DFT results

SnHfO$_{4}$ [I4$_{1}$md] / DFT-r2SCAN / calculated minimum direct band gap 3.034 eV